Simulation summary

| compound | symmetry | theory | bulk modulus [GPa] |
|---|---|---|---|
| cubic Si$_{4}$Sn$_{3}$Ge | P-43m, cubic | PBEsol | 65 |